First-principles data

Crystal & Space group & Functional & K0 [GPa] \\
\hline
Ba₂SrNP & #123 & optPBE-vdW & 44 \\
Ba2FeAg & R3m & MACE-MPA-0 (machine-learned potential) & 13 \\
Ti3Cu2Al3 & P3m1 & PET-OMat-S (machine-learned potential) & 98 \\
YScZr & #107 & PBEsol & 58 \\